Computed values

Q: What does DFT-r2SCAN give for BaHfTi3N5 in Cmcm?
A: The compression modulus is 155 GPa.

Q: What does DFT-r2SCAN give for Ni₆NbTi in Pmm2, orthorhombic?
A: The compression modulus is 221 GPa.

Task: estimate the DFT-r2SCAN result for ReTa₂N in R-3m, rhombohedral.
Answer: compression modulus 311 GPa

Q: What does DFT-r2SCAN give for PtW₂Ti₃B₈ in Pmmm, orthorhombic?
A: The compression modulus is 289 GPa.

Q: What does DFT-r2SCAN give for Ti₃B₂₇O₉N₂₅ in P1, triclinic?
A: The compression modulus is 113 GPa.

Q: What does DFT-r2SCAN give for InTiMo2O6 in Amm2?
A: The compression modulus is 71 GPa.

Task: estimate the DFT-r2SCAN result for TiHf₂O₆ in P2₁/c, monoclinic.
Answer: compression modulus 161 GPa

Task: estimate the r2SCAN+rVV10 result for K2BaGa4Si8Te24 in P222.
Answer: compression modulus 14 GPa

Task: estimate the DFT-r2SCAN result for V₂Zr₂C₃ in C2/m, monoclinic.
Answer: compression modulus 207 GPa

Q: What does r2SCAN+U give for Mo₂Al₄O₉ in P-3c1, trigonal?
A: The compression modulus is 235 GPa.

Q: What does r2SCAN+U give for Ga₄Co₂O₉ in C2/m, monoclinic?
A: The compression modulus is 190 GPa.

Q: What does DFT-r2SCAN give for Ga₂BeSiN₄ in I-42m, tetragonal?
A: The compression modulus is 213 GPa.